Simulation summary

Hf₃C₂ in Fddd, #70, (103) surface / r2SCAN / surface energy: 2.1 J/m2
TiV8W3 in P3m1, (11-20) surface / r2SCAN / surface energy: 3.1 J/m2
Ca32Ti7MoN32 in P1, (011) surface / PBEsol / surface energy: 1.0 J/m2
osarsite (OsAsS) in P2₁/c, #14, (10-1) surface / r²SCAN+rVV10 / surface energy: 2.0 J/m2
LaPdSb₂ in P4/nmm, #129, (112) surface / r²SCAN+rVV10 / surface energy: 1.0 J/m2
Mg₂RhCu₃ in R-3m, #166, (10-11) surface / r²SCAN+rVV10 / surface energy: 1.7 J/m2
CaAs₂S₂F₄ in I4/mmm, #139, (105) surface / r2SCAN (remark: perhaps lowered by a distortion) / surface energy: 0.1 J/m2
Zr₂V₃Si₄ in P2₁/c, #14, (11-1) surface / r2SCAN / surface energy: 2.5 J/m2
NiAs-type PdTe, (10-11) surface / LDA / surface energy: 0.6 J/m2
PdSnSe₂ in Pmn2₁, #31, (101) surface / RPBE / surface energy: 0.1 J/m2
TcSi in P2₁3, #198, (110) surface / r2SCAN / surface energy: 2.5 J/m2
δ-AuSn in P63/mmc, (10-12) surface / RPBE / surface energy: 0.4 J/m2
Sc4InN3 in P63/mmc, (10-11) surface / r2SCAN / surface energy: 1.6 J/m2
Nd₂Ga₂Te in R-3m, #166, (0001) surface / r2SCAN / surface energy: 1.0 J/m2
α-ThSi2-type LaGe₂, (110) surface / r2SCAN / surface energy: 0.7 J/m2
La₂ZrO₅ in Pnma, #62, (101) surface / r²SCAN+rVV10 / surface energy: 1.1 J/m2
Zr₆Cu₁₆Al₇ in Fm-3m, #225, (100) surface / r2SCAN / surface energy: 1.9 J/m2
TiNiRh2 in P4/mmm, (111) surface, no spin / r2SCAN / surface energy: 2.4 J/m2
NbCoB₂ in Pnma, #62, (112) surface, spin-unpolarized / PBEsol / surface energy: 3.4 J/m2
spinel LiTi₂O₄ in Fd-3m, #227, (111) surface / r2SCAN / surface energy: 1.2 J/m2
NdMg₁₂ in I4/mmm, #139, (211) surface / r2SCAN / surface energy: 0.9 J/m2
Na8Si7O18 in R-3m, (11-20) surface / r2SCAN / surface energy: 1.1 J/m2
Nb₂PtAl₃ in P6₃/mmc, #194, (10-11) surface / r2SCAN / surface energy: 2.3 J/m2
K₂Cd₃SiP₄ in P-3m1, #164, (01-11) surface / r2SCAN / surface energy: 0.4 J/m2
Cr2B3 in Cmcm, (170) surface / r2SCAN / surface energy: 2.4 J/m2
BiPd2O4 in P-1, (001) surface / r2SCAN / surface energy: 1.1 J/m2
As₂TeSe₂ in C2/m, #12, (201) surface / r²SCAN+rVV10 / surface energy: 0.2 J/m2
Pt7Ge(SO4)8 in P-1, (001) surface / r2SCAN (remark: may be polar) / surface energy: 0.5 J/m2
Au5GeO4 in P21/c, (10-1) surface / r2SCAN / surface energy: 0.5 J/m2
Ag₂BeSiS₄ in I-4, #82, (101) surface / r2SCAN / surface energy: 0.5 J/m2
Cu₂HgIn₂S₅ in Cm, #8, (100) surface / r2SCAN / surface energy: 0.5 J/m2
LaLuSe₃ in Cmcm, #63, (130) surface / r²SCAN+rVV10 / surface energy: 0.7 J/m2